a-In-Ga-O (cation ratio In:Ga = 3:1), O atom (bonded to 4 In; 2.28 Å from the defect) at interstitial H (charge -1; as H on metal; nearest metals In at 1.7 Å, In at 2.0 Å, In at 3.0 Å, In at 3.3 Å and In at 3.4 Å); r2SCAN meta-GGA (remark: not checked against measurements; a learned potential made the glass; usually not the lowest form at this charge; without the cell's charged background, about 0.2 eV higher per unit of positive charge; with the core hole its sign may differ); O 1s BE shift (initial state only) vs. mean O BE of the defect-free film 0.06 eV; initial-state oxygen 1s core-electron binding energy minus that of the same atom without the defect -0.20 eV
Al0.67Sc0.33N (wurtzite), Ca content 4.17% and Hf content 4.17% of cation sites, stress-free, one quasi-random Al28Sc16Hf2Ca2N48 cell, single domain; HSE06 hybrid DFT (remark: not checked against measurements); stress-form piezoelectric constant (e33) 2.58 C/m²; stress-form piezoelectric constant (e31) -0.70 C/m²; stress-form piezoelectric constant (e15) -0.25 C/m²; e31,f piezoelectric coefficient of a substrate-clamped film -2.50 C/m²
substitutional Nb on the Ta site in amorphous Ni50Ta50, mean over sites; RPBE on r2SCAN geometries (remark: not checked against measurements; a learned potential made the glass; only 1 site gave a value; sites were chosen for an easy hop of the host's atom); Eb(solute–V_Ta), neighbouring pair, positive for attraction -0.08 eV; hopping barrier to a neighbouring vacant Ta site 0.10 eV
otherwise H-covered Ge(001) with a (2×1) reconstruction, reaction SiH2Br2(g) → SiH2Br* + Br* (dissociative adsorption) at the two atoms of one dimer (bare Ge and bare Ge), 2.56 nm² cell; HSE06-D3(BJ)//r2SCAN+rVV10 with a ωB97M-V cluster correction (remark: r2SCAN+rVV10 missed its lab check on barriers; a barrierless path may exist); barrier height referenced to the adsorbed state 0.29 eV; saddle-point energy relative to the separated reactants -0.30 eV; reverse activation energy 1.57 eV; Ea,overall (largest energy increase from any state to a later one) 0.29 eV